Simulation summary

| compound | symmetry | system | method | remark | CBM depth below vacuum [eV] | experiment |
|---|---|---|---|---|---|---|
| Al4 As5 Ga1 | I-4, tetragonal | (100) facet, 9.0 Å thin film | HSE06 | - | 4.21 | - |
| Bi2 S3 | R-3m, rhombohedral | two-dimensional structure, layer count 1 | PBE+D3(BJ) | - | 5.27 | - |
| In4 S2 Se1 Te1 | Cm, monoclinic | two-dimensional structure, layer count 1 | HSE06@PBE | doubtful | 3.96 | - |
| As5 Ga2 In3 | Imm2, orthorhombic | (100) facet, 4.2 Å thin film | PBEsol | - | 3.70 | - |
| 1T-HfS2 | P-3m1, trigonal | two-dimensional structure, thickness of 5 layers | LAK | - | 5.12 | - |
| As1 In3 P1 Sb1 | Imm2, orthorhombic | (100) facet, 11.1 Å thin film | PBEsol | - | 4.15 | - |
| Mo2 S3 Se1 | Cm, monoclinic | two-dimensional structure, thickness of 2 layers | PBE+D3(BJ) | doubtful | 4.66 | - |
| Ga6Te2SeS3 | - | sheet | r²SCAN | doubtful | 4.14 | - |
| Mg2AsCl | R3m | (11-20) surface, 6.5 Å film | HSE06 | - | 3.71 | - |
| Cd2 Hg1 Se1 Te2 | I-4m2, tetragonal | (100) facet, 9.2 Å thin film | revPBE+D3 | - | 4.18 | - |
| alpha-SnS | Pnma | sheet, 2 layers | LDA | - | 3.56 | SnS (Pnma): electron affinity = 3.65 eV (single crystal, 300 K, XPS and IPES) |
| In1 K1 Te2 | I4/mcm, tetragonal | (101) facet, 8.5 Å thin film | PBE | - | 3.40 | - |
| Al2NP | P3m1 | (11-20) surface, 3.5 Å film | PBEsol | - | 3.15 | - |
| Ce1 O6 Th2 | Immm, orthorhombic | (001) facet, 5.8 Å thin film | r²SCAN+D4 | - | 2.48 | - |
| rutile SnO2 | P42/mnm | (001) surface, 6.4 Å film | PBEsol | - | 6.10 | SnO2 (P42/mnm): electron affinity = 4.8 eV |
| Ag1 In1 S2 | Pna21, orthorhombic | (010) facet, 16.3 Å thin film | WC | - | 4.93 | - |